DFT results

Q: What does PBE+D3(BJ) give for HfWSe4 [#187]?
A: The volume per atom is 21.9 Å³ per atom.

Task: estimate the DFT-PBEsol result for Au6SnGe [Pmm2] (remark: doubtful: it includes the strain energy of another functional's geometry).
Answer: heat of formation 0.01 eV atom⁻¹

Task: estimate the DFT-r2SCAN result for In2NiF8 [#14].
Answer: theoretical lowest unoccupied minus highest occupied band energy on the Brillouin-zone sampling grid (can exceed the band gap, 0 if smaller than 0.1 eV) 1.93 eV

Task: estimate the DFT-PBEsol result for WTi [#11] (biaxially strained by +1% in the (001) plane) (remark: without LO-TO splitting).
Answer: top zone-centre optical mode 265 cm⁻¹